We ran DFT (LDA) on TiScO₃ (R3̄c, no. 167) and found that its formation energy is -3.39 eV/atom.
We ran DFT (r2SCAN) on GaAlP₂ (P4̄m2, no. 115) and found that its formation energy is -0.63 eV/atom.
We ran DFT (r2SCAN) on VWTi₂Si₄ (Pmmm, no. 47) and found that its formation energy is -0.31 eV/atom.
When NaOH (R3m) is calculated with PBEsol+D3, the formation energy is -1.45 eV/atom. Measurements on NaOH (rhombic, Cmcm) find a formation enthalpy of -425 kJ/mol (298 K).
When Mg6Sb3As (R-3m) is calculated with DFT (PBEsol), the formation energy is -0.29 eV/atom.
When Zn4Te3Se (Pm-3m) is calculated with DFT (PBEsol), the formation energy is -0.20 eV/atom.
We ran DFT (r2SCAN) on SbO₂ (Fm3̄m, no. 225) (remark: doubtful) and found that its formation energy is -1.07 eV/atom. Measurements on Sb2O4 (phase not stated) find a formation enthalpy of -895 kJ/mol (298 K).
We ran MACE-MPA-0 (machine-learned potential) on PbSi₄Ge₅ (R3m, no. 160) and found that its formation energy is 0.11 eV/atom.